Br6CoCs2Sc (space group P-3m1, trigonal), neutral Cs interstitial, 30-atom supercell; GGA-PBEsol; computed energy of the lowest unoccupied state relative to the highest occupied state: 0.184 eV
As4BeGe2Zn (100) (space group I-42m, tetragonal), film 8.3 angstroms in thickness; r²SCAN; E_surf: 1.07 J m⁻²